First-principles data

At the PET-OMAD-S (machine-learned potential) level, HfSnGeSi3N8 (Pm) (remark: doubtful: the cell and its end members may not have kept one structure) shows a ΔE_mix vs. Pm Sn2GeSi3N8 and Pm Hf2GeSi3N8 of 7.909 meV atom⁻¹.